1. amorphous-phase La$_{2}$O$_{3}$, reaction La-O + H2 → La-H + H-O of one molecule with one La-O bond, site: one bond selected for low TS energy, length: 2.44 Å, attacked La neighbours: 6 O, leaving O neighbours: 4 La, angles to the bond at O: 90°, 119°, 137°: PBE0-D3(BJ) on r2SCAN+rVV10 geometries (remark: the same calculation in r2SCAN+rVV10 missed its lab check on reaction energies; a learned potential made the glass; other bonds change too; the search is unsure in glasses with a metal; the attacked bond doesn't fully break) energy of reaction from the separated gas molecule and glass, negative when energetically favored -0.41 eV
2. reaction Ni(CH2CHCH2)* → Ni* + CH2CHCH2* on Ni/Si-terminated NiSi(010) (axes b < a < c): optB88-vdW//rev-vdW-DF2 (remark: this method puts whole depositions too far uphill) surface reaction energy ΔE, each adsorbate in its own cell 0.00 eV
3. elementary step CCF$_{3}$* + * → CCF$_{2}$* + F* on Rh(100): rev-vdW-DF2 (remark: not checked against measurements) surface reaction energy ΔE, each adsorbate in its own cell 0.08 eV
4. Ge(110), with one H on each top Ge atom, etch step (*Ge)GeH3 + H(g) → *Ge• + GeH4(g) (H• breaking the last Ge-Ge back bond; once the site has reacted with 2 H2), 1.36 nm² cell: HSE06-D3(BJ)//r2SCAN+rVV10 (remark: not checked against measurements) ΔE$_{rxn}$ (separated reactants → separated products) -1.62 eV, reaction energy from the separated reactants to the adsorbed products, before desorption -1.99 eV, energy of the desorbed gaseous product relative to its adsorbed state 0.37 eV
5. SiH$_{2}$OCH(CH$_{3}$)$_{2}$(a) → SiHOCH(CH$_{3}$)$_{2}$(a) + H(a) on Ti$_{5}$Si$_{3}$(0001)-Si/Ti: RPBE//rev-vdW-DF2 (remark: not checked against measurements; the program warned about an electronic state) surface reaction energy ΔE, each adsorbate in its own cell -0.67 eV
6. otherwise clean AlAs(001)-c(4×4)β, reaction C(CH3)3* → H* + CH2C(CH3)2(g) (β-hydride elimination; the group's β H atom goes to a surface As atom that is two bonds from its site) at the two atoms of one dimer (As-C(CH3)3 and bare As), middle dimer of the dimer group, 1.28 nm² slab cell: RPBE//r2SCAN+rVV10 (remark: not checked against measurements) reaction energy including product desorption 0.31 eV, ΔE$_{rxn}$ (adsorbed products, before desorption) 0.49 eV, energy needed to release the adsorbed product into the gas phase -0.17 eV
7. elementary step ZrF$_{4}$(ads) + SiCl$_{3}$(ads) → ZrF$_{3}$(ads) + SiCl$_{3}$F(ads) on Si-terminated ZrSi$_{2}$(021) (c < a < b axis setting): r2SCAN+rVV10//rev-vdW-DF2 (remark: this method puts whole depositions too far uphill) surface reaction energy ΔE, each adsorbate in its own cell 0.85 eV
8. reaction Al(CH3CH(CH2)CH3)2(MeCp)* → Al(CH3CH(CH2)CH3)2* + (MeCp)* on Al-terminated D023-ZrAl3(110): RPBE//rev-vdW-DF2 (remark: this method puts whole depositions too far uphill) surface reaction energy ΔE, each adsorbate in its own cell -0.96 eV
9. Si(100)-(2×1), with one Cl on each dimer atom, etch step (*Si)2(*SiCl)SnCl + Cl(g) → Sn-Cl-Si, with the radical bridging the two atoms whose bond has parted (Cl• breaking the Sn-Si back bond, from the Sn side; Sn in place of the reacting Si atom), 1.18 nm² cell: rev-vdW-DF2//r2SCAN+rVV10 (remark: not checked against measurements; other bonds change too; without the halogen atom's spin-orbit coupling) energy of the product relative to the separated reactants -1.42 eV
10. elementary step N$_{2}$H$_{4}$* + F* → NH$_{2}$NH* + HF* on Ir(100): optB88-vdW//rev-vdW-DF2 (remark: not checked against measurements) surface reaction energy ΔE, each adsorbate in its own cell 0.11 eV
11. the reaction Al(iPr-amd)(C2H5)* → Al(C2H5)* + iPr-amd* on Al/Cu-terminated θ-CuAl2(101), iPr-amd: N,N'-diisopropylacetamidinate: rev-vdW-DF2 (remark: this method puts whole depositions too far uphill) surface reaction energy ΔE, each adsorbate in its own cell 0.37 eV
12. fully H-passivated 4H-SiC(000-1) surface, with one H bonded to every outermost C atom, etch step (*Si)2CH2 → the surface without it + CH2(g) (CH2 leaving; once the site has reacted with 1 H2), 0.98 nm² slab cell: ωB97M-V//r2SCAN+rVV10 (remark: r2SCAN+rVV10 missed its lab check on desorption; on the hexagonally stacked one of this polytype's two terraces) net reaction energy after product desorption 4.99 eV
13. the reaction Si2H6* → 2 SiH3* on Co/Si-terminated CoSi(100) precovered with 3.4 CO per nm², 1.17 nm² cell: RPBE//rev-vdW-DF2 (remark: not checked against measurements; it may split as it lands) surface reaction energy ΔE, each adsorbate in its own cell -0.26 eV
14. reaction HBr* → Br* + H* on Si-terminated NbSi$_{2}$(10-12) precovered with 6.5 Br per nm², slab cell with a surface area of 1.53 nm²: rev-vdW-DF2 (remark: not checked against measurements; the surface itself rearranges) surface reaction energy ΔE, each adsorbate in its own cell -0.67 eV
15. amorphous SiO2 with 1.4 free OH per nm², etch step (*O)3SiF + HF(g) → (*O)2SiF2 + *OH (HF breaking the Si-O back bond, with a neighbouring group of the surface as the proton's relay), at the Si that starts bonded to F at 1.58, O at 1.62, O at 1.64 and O at 1.66 Å, whose 1.62 Å bond breaks, 1.45 nm² cell: rev-vdW-DF2//r2SCAN+rVV10 (remark: not checked against measurements; one patch of a glass that a learned potential made; one site of one small amorphous model; the surface is metastable, as it has a lower form) reaction energy from separated reactants to product at the most favorable site found -1.69 eV
16. the reaction Ni(CH3CH(CH2)CH3)Cl* → Ni(CH3C(CH2)CH3)Cl* + H* on Al-terminated NiAl(100): rev-vdW-DF2 (remark: this method puts whole depositions too far uphill; a bond is so stretched that an adsorbate may be little more than its pieces) surface reaction energy ΔE, each adsorbate in its own cell -0.30 eV